DFT results

crystal & space group & method & magnetic moment [μB per atom] \\
\hline
Y2Cu2O3HSeS & R-3m & r2SCAN+D4 & 0.00 \\
NiVB & Pnma & r²SCAN & 0.00 \\
bixbyite Al₂O₃ & - & BEEF-vdW & 0.00 \\
BiAl₂As & I-42d & r2SCAN+rVV10 & 0.00 \\